4H-carborundum, vanadium substitutional on Si adjacent to antisite C on the Si sublattice, 4H, q = -1, C1 defect symmetry by HSE06 at r²SCAN's lattice (remark: the defect has a further local mode, which wasn't calculated) => average C–C bond length over 2 bonds to the defect C in a 96-site supercell with one k-point 1.629 angstrom